DFT results

ωB97M-V//r²SCAN+rVV10 run on hydroxylated α-cristobalite SiO₂(101) with 4.9 single silanols per nm², reaction O-Sn(NMe2)3* + OH → O-Sn(NMe2)2(NMeCH2)* + H2O (hydrogen abstraction by a radical; following O-H* + Sn(NMe2)4 → O-Sn(NMe2)3* + HNMe2; the grafted Sn is bonded to one O of the surface), 1.63 nm² supercell (remark: not checked against measurements; the surface has already gained unpaired spins) finished: binding energy before reaction (negative if bound) = -1.97 eV
HSE06-D3(BJ)//r²SCAN+rVV10 run on Cl-terminated Si(100)-(2×1) (one Cl per dimer atom), etch step Cl2(g) → Cl (on a further Si) + Cl (on a further Si), with the surface's Si-Si parted (the first reaction of Cl2 near the C-Si back bond of (*Si)2CCl2; once the site has reacted with 1 Cl2; C in place of the reacting Si atom), cell area 1.18 nm² (remark: not checked against measurements; includes the strain of a crowded layer) finished: binding energy of the reactant to the surface (negative if bound) = -0.25 eV, E_rxn (product minus isolated reactants) = -1.64 eV
HSE06-D3(BJ)//r²SCAN+rVV10 run on β-Si₃N₄(0001) with mixed NH₂ (6.0 per nm²) and NH (6.0 per nm²) termination, reaction N-H* + SiH2(NHtBu)2 → N-SiH2(NHtBu)* + tBuNH2 (first ligand exchange), 1.50 nm² supercell (remark: not checked against measurements) finished: binding energy before reaction (negative if bound) = -0.76 eV, E_rxn (separated products vs. separated reactants) = -0.55 eV, reaction energy to the adsorbed product state, referenced to the separated reactants, before desorption = -1.10 eV, product desorption energy = 0.55 eV
r²SCAN+rVV10 run on 2×1-reconstructed clean Si(001), reaction SnH4(g) → SnH3* + H* (dissociative adsorption) at the two atoms of one dimer (bare Ge and bare Ge), 2.36 nm² supercell (remark: not checked against measurements) finished: binding energy before reaction (negative if bound) = -0.61 eV, energy change on going from the separated reactants to the product = -2.02 eV